DFT results

Crystal; Space group; System; Theory; Relaxed interlayer spacing (layers 1 and 2 from the top) [Å]; Relaxed interlayer spacing (layers 2 and 3 from the top) [Å]; Relaxed interlayer spacing (layers 3 and 4 from the top) [Å]
Ir; Fm-3m; freestanding (110) thin film (t = 1.09 nm), 8 atomic layers thick, top surface covered by an ordered hydrogen overlayer at 9.5 atoms nm⁻²; r²SCAN; 1.296; 1.396; 1.363